Calculated properties

According to r²SCAN+rVV10 on rev-vdW-DF2 geometries, an ordered monolayer of the alcohol C10H5F17O (R-OH → RO* + H*, R = 1H,1H,2H,2H-perfluorodecyl, H* on a surface anion) on bare monoclinic ZrO2(-111) (remark: this kind of calculation missed its lab check; at one density or more, protons moved, so the layer isn't quite the equation's product) has a preferred areal density based on per-molecule energy (2.25 versus 3.38) of 2.25 molecules/nm².
According to optB88-vdW on rev-vdW-DF2 geometries, an ordered monolayer of the sulfonic acid C4H10O3S (R-SO3H → RSO3* + H*, R = butyl, H* on a surface anion) on bare tetragonal SrTiO3(001), TiO2-ended (remark: this kind of calculation missed its lab check) has a surface density that minimises the energy per adsorbed molecule (2.2, 3.3 and 4.95 compared) of 3.30 molecules/nm².
At the optB88-vdW on rev-vdW-DF2 geometries level, an ordered monolayer of the thiol C6H5F9S (R-SH → RS* + ½ H2, R = 1H,1H,2H,2H-perfluorohexyl) on Co(0001) (clean surface) (remark: this kind of calculation missed its lab check) shows a surface density that minimises the energy per adsorbed molecule (2.72, 3.17 and 3.81 compared) of 3.81 molecules/nm².
According to rev-vdW-DF2, an ordered monolayer of the amine C12H27N (R-NH2 → RNH2*, R = dodecyl) on Ti(0001) (clean surface) (remark: this kind of calculation missed its lab check; r2SCAN+rVV10's magnetism here may be an artefact; at one density or more, without spin, though the layer may be magnetic) has a surface density that minimises the energy per adsorbed molecule (3.85, 4.49 and 5.39 compared) of 3.85 molecules/nm².
According to r²SCAN+rVV10 on rev-vdW-DF2 geometries, an ordered monolayer of the phosphonic acid C12H24F3O3P (R-PO(OH)2 → RPO3H* + ½ H2, R = 12,12,12-trifluorododecyl) on Au(111) (clean surface) (remark: this kind of calculation missed its lab check; without the herringbone reconstruction) has a surface density that minimises the energy per adsorbed molecule (3.43, 3.92 and 4.58 compared) of 4.58 molecules/nm².
At the r²SCAN+rVV10 on rev-vdW-DF2 geometries level, an ordered monolayer of the thiol C2H6S (R-SH → RS* + H*, R = ethyl, H* on a surface anion) on bare wurtzite ZnO(10$\bar{1}$0) (remark: this kind of calculation missed its lab check) shows a surface density that minimises the energy per adsorbed molecule (2.98, 3.98 and 4.47 compared) of 2.98 molecules/nm².
At the BEEF-vdW on rev-vdW-DF2 geometries level, an ordered monolayer of the carboxylic acid C11H5F17O2 (R-COOH → RCOO* + H*, R = 1H,1H,2H,2H-perfluorodecyl, H* on a surface anion) on pristine α-Al$_{2}$O$_{3}$(1$\bar{1}$02) (remark: this kind of calculation missed its lab check) shows a surface density that minimises the energy per adsorbed molecule (2.05, 2.74 and 3.08 compared) of 3.08 molecules/nm².
At the optB88-vdW on rev-vdW-DF2 geometries level, an ordered monolayer of the sulfonic acid C6H6O3S (R-SO3H → RSO3* + ½ H2, R = phenyl) on bare Ni(111) (remark: this kind of calculation missed its lab check) shows a surface density that minimises the energy per adsorbed molecule (3.21, 3.85 and 4.81 compared) of 3.21 molecules/nm².
At the r²SCAN+rVV10 on rev-vdW-DF2 geometries level, an ordered monolayer of the thiol C11H25NS (R-SH → RS* + ½ H2, R = 11-aminoundecyl) on Ir(111) (clean surface) (remark: this kind of calculation missed its lab check) shows a surface density that minimises the energy per adsorbed molecule (3.93, 4.49 and 5.24 compared) of 3.93 molecules/nm².